DFT results

Crystal	Symmetry	experiment	Method	ΔHf [eV per atom]
NaZrNSe	Pmmn	-	r²SCAN+rVV10	-1.70
SrAu4	Cmmm	-	r²SCAN+rVV10	-0.40
LaYB2N2	Amm2	-	DFT (r2SCAN)	-1.26
Hf2PtH2	I4/mmm	-	DFT (r2SCAN)	-0.73
RhIrSn2	P-3m1	-	DFT (r2SCAN)	-0.37
LuSeCl	Pmmn	-	r²SCAN+rVV10	-2.32
elpasolite Cs2NaInBr6	-	-	r²SCAN+rVV10	-1.64
AgNO3·H2O	C2	-	r²SCAN+D4	-0.58
yttrium indium oxide	P6_3cm	-	DFT (r2SCAN)	-2.86
α-zirconium nitride iodide	Pmmn	-	rev-vdW-DF2	-1.51
CuTh2N3	Immm	-	DFT (r2SCAN)	-1.32
Cs3PtH	Pm-3m	-	r²SCAN+rVV10	-0.09
CsErZnTe3	Cmcm	-	DFT (r2SCAN)	-1.30
Si5H4	Imm2	-	DFT (r2SCAN)	0.08
Li2GeSiO5	Cm	-	r²SCAN+rVV10	-2.36
Cd3ZnTe4	I-42m	-	r²SCAN+rVV10	-0.52
Hf2In3CCl2	P-3m1	-	r²SCAN+rVV10	-1.02
BaPt2Sb2	P4/nmm	-	DFT (r2SCAN)	-0.89
BeAl2C2	P6_3/mmc	-	DFT (r2SCAN)	-0.11
AlNbN2	P6_3/mmc	-	r²SCAN+rVV10	-1.47
InSnTe	R-3m	-	r²SCAN+rVV10	-0.28
Sr2SF2	P-3m1	-	optB86b-vdW	-3.36
α-tellurium dioxide	-	formation enthalpy = -77.58 kcal/mol, or -1.121 eV/atom (291 K)	r²SCAN+D4	-1.10
K2Ga6Se7	P-6	-	r²SCAN+rVV10	-0.85